NaCoPdO4(013) (Imma), no spin; DFT (r2SCAN); surface energy σ: 1.53 J m⁻²
RbPbF3 (R3c), (10-14) surface; DFT (r2SCAN); surface energy σ: 0.18 J m⁻²
ScNb(210) (Pm-3m); DFT (r2SCAN) (remark: perhaps lowered by a distortion); surface energy σ: 1.52 J m⁻²
KAcS2(10-17) (R-3m); r2SCAN+rVV10; surface energy σ: 0.55 J m⁻²
Ti3Mo(112) (Immm); DFT (r2SCAN); surface energy σ: 2.16 J m⁻²
olivine LiNiPO4(010); r2SCAN+U; surface energy σ: 0.85 J m⁻²
CoRhSe3 (R-3), (0001) surface, no spin; r2SCAN+rVV10; surface energy σ: 0.57 J m⁻²
Nb4BAs3 (P63/mmc), (10-10) surface; DFT (PBEsol); surface energy σ: 2.33 J m⁻²